Computed values

LiFeSn2O6 (R3) by MACE-MPA-0 (machine-learned potential) (remark: not the ground state) → softest optical mode frequency at q = 0 (negative if unstable) 130.1 cm⁻¹